First-principles data

Crystal	Space group	System	Theory	Remark	Result
tetragonal TaVC2	P4/mmm, no. 123	at p = 5 GPa	PBE	-	DOS near EF (about ±0.2 eV) 0.478 states/eV per atom; average band velocity magnitude at EF 5.440 10⁵ m/s
cubic HfZrMo4	F-43m, no. 216	at p = 10 GPa	PBEsol	-	DOS near EF (about ±0.2 eV) 0.529 states/eV per atom
cubic Mo	Im-3m, no. 229	-	PBE+SOC	-	DOS near EF (about ±0.2 eV) 0.624 states/eV per atom
tetragonal Ca2Au2Pb	P4/mbm, no. 127	-	r²SCAN	-	DOS near EF (about ±0.2 eV) 0.381 states/eV per atom
trigonal AuGaTe2	P3m1, no. 156	biaxially strained by +2% in the (0001) plane	LDA	-	DOS near EF (about ±0.2 eV) 0.337 states/eV per atom; E(ε) − E(0) 6.722 meV per atom; average in-plane stress (tensile positive) 1.912 GPa
monoclinic Co2Pt2PdNi	C2/m, no. 12	biaxially strained by +1% in the (001) plane	WC	-	DOS near EF (about ±0.2 eV) 1.116 states/eV per atom; degree of spin polarisation around EF -59.56 %; largest atomic spin magnetic moment 1.973 μ_B
monoclinic HfTiV2Si4	Pm, no. 6	under +4.5% shear between [100] and [010]	r2SCAN+rVV10	-	DOS near EF (about ±0.2 eV) 0.575 states/eV per atom
tetragonal Pb4CCl4	I4/mmm, no. 139	using the Cd4CCl4 cell parameters	PBEsol	doubtful	DOS near EF (about ±0.2 eV) 0.298 states/eV per atom
orthorhombic GaB3N2As2	Amm2, no. 38	using the GaB3N2P2 cell parameters	WC	-	DOS near EF (about ±0.2 eV) 0.077 states/eV per atom
hexagonal Au2AgIn	P-6m2, no. 187	-	WC	-	DOS near EF (about ±0.2 eV) 0.286 states/eV per atom; average band velocity magnitude at EF 10.38 10⁵ m/s
Li2FeCoP2	P-4m2	-1% biaxial strain in the (001) plane	r2SCAN+rVV10	doubtful: the average over energy may be far from the value at the Fermi level itself, and can even change the other way	DOS near EF (about ±0.2 eV) 0.221 states/eV per atom
monoclinic HfPdSe4	P2/m, no. 10	using the HfPdTe4 cell parameters	rVV10	-	DOS near EF (about ±0.2 eV) 0.338 states/eV per atom
orthorhombic TaWN2	Pmm2, no. 25	biaxially strained by -3% in the (100) plane	r²SCAN	-	DOS near EF (about ±0.2 eV) 0.382 states/eV per atom; average band velocity magnitude at EF 5.644 10⁵ m/s
monoclinic TaW7	C2/m, no. 12	-2.25% (001) biaxial strain, out-of-plane dimension fixed	BLYP	-	DOS near EF (about ±0.2 eV) 0.417 states/eV per atom
CsCl-type LiAg	-	uniaxially strained by -2% along [110]	vdW-DF-C09	-	DOS near EF (about ±0.2 eV) 0.292 states/eV per atom; E(ε) − E(0) 1.188 meV per atom; axial stress under uniaxial loading (tensile positive) -1.031 GPa
tetragonal MoWN2	P4/mmm, no. 123	-	AM05	-	DOS near EF (about ±0.2 eV) 0.658 states/eV per atom; average band velocity magnitude at EF 5.816 10⁵ m/s
eta-AuSn4	Ccce	-0.5% biaxial strain in the (001) plane	revTPSS	-	DOS near EF (about ±0.2 eV) 0.443 states/eV per atom; E(ε) − E(0) 0.391 meV per atom; average in-plane stress (tensile positive) -0.525 GPa
NbWSe4	-	sheet, +1.5% biaxial strain in its plane	PBE	-	DOS near EF (about ±0.2 eV) 0.538 states/eV per atom
tetragonal BaMnCu2	P4/mmm, no. 123	-	PBEsol	-	DOS near EF (about ±0.2 eV) 0.668 states/eV per atom; average band velocity magnitude at EF 4.457 10⁵ m/s; degree of spin polarisation around EF -33.05 %; largest atomic spin magnetic moment 3.725 μ_B
trigonal NbSnTe4	P3m1, no. 156	using the VSnTe4 cell parameters	LAK	-	DOS near EF (about ±0.2 eV) 0.618 states/eV per atom
orthorhombic IrNiGeSi	Pmn21, no. 31	-	LDA	-	DOS near EF (about ±0.2 eV) 0.182 states/eV per atom
hexagonal Ni4GeSi	P-6m2, no. 187	-	r²SCAN	-	DOS near EF (about ±0.2 eV) 0.552 states/eV per atom
NbWS3Te	P3m1	+3% biaxial strain in the (0001) plane	LDA (VWN)	-	DOS near EF (about ±0.2 eV) 0.751 states/eV per atom
W3MoN4	Pmm2	+0.8% biaxial strain in the (100) plane	PBE	-	DOS near EF (about ±0.2 eV) 0.522 states/eV per atom; E(ε) − E(0) 2.900 meV per atom; average in-plane stress (tensile positive) 5.548 GPa
CoAu2InSn	P3m1	-	WC	-	DOS near EF (about ±0.2 eV) 0.973 states/eV per atom; degree of spin polarisation around EF -59.28 %; largest atomic spin magnetic moment 1.632 μ_B
cubic LuAuSn	F-43m, no. 216	+1.6% strain along [001], no Poisson relaxation	PW91	-	DOS near EF (about ±0.2 eV) 0.081 states/eV per atom
WAg	Pm-3m	-	r2SCAN+rVV10	-	DOS near EF (about ±0.2 eV) 1.170 states/eV per atom; average band velocity magnitude at EF 3.888 10⁵ m/s
tetragonal InGaBi2	P4/mmm, no. 123	biaxially strained by +3% in the (001) plane	PBE	-	DOS near EF (about ±0.2 eV) 0.551 states/eV per atom; average band velocity magnitude at EF 9.074 10⁵ m/s; E(ε) − E(0) 6.590 meV per atom; average in-plane stress (tensile positive) 1.233 GPa
rhombohedral InAlTe2	R-3m, no. 166	-	PBE	-	DOS near EF (about ±0.2 eV) 0.181 states/eV per atom; average band velocity magnitude at EF 6.860 10⁵ m/s
cubic BiTiO3	Pm-3m, no. 221	at p = 8 GPa	PBE	-	DOS near EF (about ±0.2 eV) 0.451 states/eV per atom
trigonal LiAgB2C2	P-3m1, no. 164	-	PBE	-	DOS near EF (about ±0.2 eV) 0.089 states/eV per atom
Hf2Ti2C3N	R3m	-0.8% uniaxial strain along [1-100]	PBE	-	DOS near EF (about ±0.2 eV) 0.185 states/eV per atom; E(ε) − E(0) 1.023 meV per atom; axial stress under uniaxial loading (tensile positive) -3.586 GPa